When Zn2GeSiN4 [P2_1] ([100] axis strained uniaxially by -3%) is calculated with MACE-MPA-0 (machine-learned potential), the energy difference ΔE with respect to the unstrained lattice is 8.222 meV per atom and the axial stress under uniaxial loading (tensile positive) is -7.727 GPa.
When cadmium zinc telluride (CdZnTe2) [Cm] (under biaxial strain of +1.5% in the (001) plane) is calculated with bond-order (force field), the energy difference ΔE with respect to the unstrained lattice is 2.936 meV per atom and the mean in-plane stress (negative in compression) is 0.975 GPa.
When ZrSi5N8 [I-4] (+0.8% uniaxial strain along [100]) is calculated with GFN1-xTB (tight binding), the energy difference ΔE with respect to the unstrained lattice is 0.218 meV per atom and the axial stress under uniaxial loading (tensile positive) is 0.791 GPa.
We ran PET-OMAD-S (machine-learned potential) on hafnium titanium germanide (HfTiGe2) [Pmma] (under biaxial strain of +3% in the (001) plane) and found that its energy difference ΔE with respect to the unstrained lattice is 19.74 meV per atom and its mean in-plane stress (negative in compression) is 5.871 GPa.
When HfZr2TiO8 [Pm] (-2.25% biaxial strain in the (100) plane) is calculated with PBEsol, the energy difference ΔE with respect to the unstrained lattice is 14.08 meV per atom and the mean in-plane stress (negative in compression) is -8.956 GPa.
When HfSiC2 [R3m] ([1-100] axis strained uniaxially by +1%) is calculated with PBE, the energy difference ΔE with respect to the unstrained lattice is 0.971 meV per atom and the axial stress under uniaxial loading (tensile positive) is 2.375 GPa.
When barium strontium titanium oxide (BaSr2Ti3O9) [P-3m1] ((0001) biaxial strain, ε_∥ = +1%, ε_⊥ = 0) is calculated with r2SCAN, the energy difference ΔE with respect to the unstrained lattice is 2.993 meV per atom and the mean in-plane stress (negative in compression) is 4.312 GPa.
We ran PET-OMat-S (machine-learned potential) on cubic barium fluoride ([111] axis strained uniaxially by -0.8%) and found that its energy difference ΔE with respect to the unstrained lattice is 0.264 meV per atom and its axial stress under uniaxial loading (tensile positive) is -0.521 GPa.
When Si3Ge2Sn [P3m1] (+1% biaxial strain in the (0001) plane, other dimensions held) is calculated with PET-MAD-S 1.6 (machine-learned potential), the energy difference ΔE with respect to the unstrained lattice is 2.378 meV per atom and the mean in-plane stress (negative in compression) is 1.599 GPa.
When Ga5Al3Se6S2 [P3m1] (-1% biaxial strain in the (0001) plane) is calculated with SevenNet-0+D3(BJ) (machine-learned potential), the energy difference ΔE with respect to the unstrained lattice is 1.469 meV per atom and the mean in-plane stress (negative in compression) is -1.001 GPa.
When CsLuC2O6 [C2/c] ([100] axis strained uniaxially by -1%) is calculated with r2SCAN, the energy difference ΔE with respect to the unstrained lattice is 0.281 meV per atom and the axial stress under uniaxial loading (tensile positive) is -0.373 GPa.
We ran PET-OMat-S (machine-learned potential) on scandium indium nitride (ScInN2) [R-3m] (under biaxial strain of +2% in the (11-20) plane) and found that its energy difference ΔE with respect to the unstrained lattice is 10.87 meV per atom and its mean in-plane stress (negative in compression) is 6.983 GPa.
We ran r2SCAN on indium aluminum nitride (InAl2N3) [Cmc2_1] ([001] axis strained uniaxially by +0.75%) and found that its energy difference ΔE with respect to the unstrained lattice is 0.500 meV per atom and its axial stress under uniaxial loading (tensile positive) is 1.921 GPa.
When indium gallium telluride (In3GaTe4) [I422] ((110) biaxial strain, ε_∥ = +3%, ε_⊥ = 0) is calculated with LDA, the energy difference ΔE with respect to the unstrained lattice is 12.48 meV per atom and the mean in-plane stress (negative in compression) is 2.077 GPa.
When Cd5S2SeTe2 [R3m] (under biaxial strain of -2% in the (0001) plane) is calculated with PBEsol, the energy difference ΔE with respect to the unstrained lattice is 6.526 meV per atom and the mean in-plane stress (negative in compression) is -1.670 GPa.
When the Ti-Ga compound Ti5Ga4 [P6_3/mcm] ((0001) biaxial strain, ε_∥ = -2.4%, ε_⊥ = 0) is calculated with r2SCAN (remark: doubtful), the energy difference ΔE with respect to the unstrained lattice is 19.51 meV per atom.
We ran LDA on zinc-blende cadmium oxide (under biaxial strain of -2% in the (110) plane) and found that its energy difference ΔE with respect to the unstrained lattice is 3.828 meV per atom and its mean in-plane stress (negative in compression) is -1.850 GPa.
When tungsten disulfide [P6_3/mmc] ((0001) biaxial strain, ε_∥ = +2.4%, ε_⊥ = 0) is calculated with GFN1-xTB (tight binding), the energy difference ΔE with respect to the unstrained lattice is 14.28 meV per atom and the mean in-plane stress (negative in compression) is 5.319 GPa.
We ran GFN1-xTB (tight binding) on indium gallium nitride (InGaN2) [P3m1] (under biaxial strain of -1.5% in the (11-20) plane) and found that its energy difference ΔE with respect to the unstrained lattice is 3.467 meV per atom and its mean in-plane stress (negative in compression) is -2.495 GPa.
We ran MACE-MPA-0 (machine-learned potential) on lautite (CuAsS) [Pnma] (+1.5% biaxial strain in the (001) plane) and found that its energy difference ΔE with respect to the unstrained lattice is 1.656 meV per atom and its mean in-plane stress (negative in compression) is 0.873 GPa.
When Ge5SiN8 [I-4] (under biaxial strain of -1.5% in the (001) plane) is calculated with MACE-MPA-0+D3(BJ) (machine-learned potential), the energy difference ΔE with respect to the unstrained lattice is 3.907 meV per atom and the mean in-plane stress (negative in compression) is -3.646 GPa.
We ran bond-order (force field) on Cd8Se3Te5 [Pm] (-1.2% uniaxial strain along [010]) and found that its energy difference ΔE with respect to the unstrained lattice is 0.643 meV per atom and its axial stress under uniaxial loading (tensile positive) is -0.520 GPa.
When tin silicide (SnSi4) [R-3m] ((10-10) biaxial strain, ε_∥ = +2.4%, ε_⊥ = 0) is calculated with PET-OMat-S (machine-learned potential), the energy difference ΔE with respect to the unstrained lattice is 13.93 meV per atom and the mean in-plane stress (negative in compression) is 3.791 GPa.
When zinc-blende aluminum phosphide [F-43m] ([110] axis strained uniaxially by +3.6%) is calculated with GFN1-xTB (tight binding), the energy difference ΔE with respect to the unstrained lattice is 7.843 meV per atom and the axial stress under uniaxial loading (tensile positive) is 3.196 GPa.
We ran MACE-MPA-0 (machine-learned potential) on strontium lead ruthenium oxide (SrPbRu2O6) [I-42m] (under biaxial strain of +1.6% in the (100) plane) and found that its energy difference ΔE with respect to the unstrained lattice is 4.181 meV per atom and its mean in-plane stress (negative in compression) is 3.273 GPa.
When Co2GaAl [P4/mmm] (-0.8% biaxial strain in the (100) plane) is calculated with PET-MAD-S 1.6 (machine-learned potential), the energy difference ΔE with respect to the unstrained lattice is 1.516 meV per atom and the mean in-plane stress (negative in compression) is -2.571 GPa.
When niobium phosphide [I4_1md] (under biaxial strain of -1% in the (001) plane) is calculated with r2SCAN, the energy difference ΔE with respect to the unstrained lattice is 4.056 meV per atom and the mean in-plane stress (negative in compression) is -3.865 GPa.
When the Co-Pd compound Co3Pd [R-3m] (under biaxial strain of -3% in the (0001) plane) is calculated with EAM (force field), the energy difference ΔE with respect to the unstrained lattice is 24.57 meV per atom and the mean in-plane stress (negative in compression) is -11.50 GPa.
We ran PBEsol on willemite-II Si3N4 [I-43d] (+1% biaxial strain in the (001) plane) and found that its energy difference ΔE with respect to the unstrained lattice is 2.129 meV per atom and its mean in-plane stress (negative in compression) is 3.578 GPa.
We ran CHGNet 0.3.0+D3(BJ) (machine-learned potential) on NaLiAg2In4S8 [C2] (under biaxial strain of +3% in the (001) plane) and found that its energy difference ΔE with respect to the unstrained lattice is 1.779 meV per atom and its mean in-plane stress (negative in compression) is 0.431 GPa.
We ran MACE-MPA-0 (machine-learned potential) on ScPb2SbO6 [P4/mmm] ((100) biaxial strain, ε_∥ = +3.6%, ε_⊥ = 0) and found that its energy difference ΔE with respect to the unstrained lattice is 33.73 meV per atom and its mean in-plane stress (negative in compression) is 9.901 GPa.
We ran MACE-MPA-0 (machine-learned potential) on the Ti-W compound TiW [Cmmm] (under biaxial strain of -0.8% in the (010) plane) and found that its energy difference ΔE with respect to the unstrained lattice is 1.654 meV per atom and its mean in-plane stress (negative in compression) is -2.093 GPa.